r²SCAN run on CaCo₂Si₂ (I4/mmm) finished: shear modulus = 90 GPa, Young's modulus E = 217 GPa
r²SCAN+rVV10 run on Ra(NO3)2 (P-1), (021) surface finished: E_surf = 0.26 J m⁻²
r²SCAN run on Ag₂BiBr₂F₃(001) slab (P-1) (remark: perhaps lowered by a distortion) finished: E_surf = 0.16 J m⁻²
HSE06 run on Mn₂TiO₅ (Cmcm) finished: computed minimum direct band gap = 3.14 eV, theoretical density = 4.29 g/cc, energy relative to competing phases = 38 meV atom⁻¹
r²SCAN run on In₁₄WN₁₆ (Pmn2₁) finished: theoretical density = 6.82 g/cc, energy relative to competing phases = 30 meV atom⁻¹, E_coh per atom = 3.92 eV/atom
r²SCAN+rVV10 run on Rb₂MgBr₄ (I4/mmm) finished: EST(h⁺) = 0.81 eV, position of the hole polaron level relative to the valence band edge = 2.97 eV, activation energy for hole hopping = 0.21 eV
r²SCAN run on Ca₆CrRuN₆ (R3) finished: theoretical density = 3.63 g/cc, energy relative to competing phases = 45 meV atom⁻¹, E_coh per atom = 4.61 eV/atom, DOS(EF) = 0.26 per eV per atom
r²SCAN run on Tl₂MoO₆ (Aea2) (remark: no self-trapped carrier was found) finished: electron self-trapping energy = 0.00 eV
HSE06+D3 run on ordered ZnTe₀.₅Se₀.₅ (R3m) finished: computed bandgap = 1.58 eV [observed: ZnTe0.5Se0.5 (alloy, F-43m): band gap = 2.12 eV]
r²SCAN run on Ni₆PtGe (P4/mmm) finished: theoretical density = 11.22 g/cc, energy relative to competing phases = 49 meV atom⁻¹, E_coh per atom = 4.78 eV/atom, DOS(EF) = 1.34 per eV per atom
r²SCAN run on Zr(TeO₃)₂ (P2₁/c) finished: high-frequency dielectric constant ε∞ (r2SCAN) = 3.72
DD-r²SCANH with spin-orbit coupling run on LiCu₂PS₄ (Pmn2₁) finished: computed bandgap = 2.89 eV
r²SCAN run on Zr₃Ge₂O₁₀(001) slab (I4₁/a) finished: IP = 7.82 eV
r²SCAN+rVV10 run on rock salt tin arsenide finished: theoretical density = 6.85 g/cc, energy relative to competing phases = -8 meV atom⁻¹, E_coh per atom = 3.35 eV/atom, DOS(EF) = 0.30 per eV per atom
r²SCAN+rVV10 run on Sn₂Ta₂O₇ (C2/c) finished: ΔEf = -2.54 eV/atom
r²SCAN run on ThGe₂ (thorium digermanide) (Cmcm) finished: theoretical density = 8.85 g/cc, energy relative to competing phases = 23 meV atom⁻¹, E_coh per atom = 5.22 eV/atom, DOS(EF) = 0.33 per eV per atom [observed: density = 8.64 g/cm³ (ZrSi2 type, pycnometry)]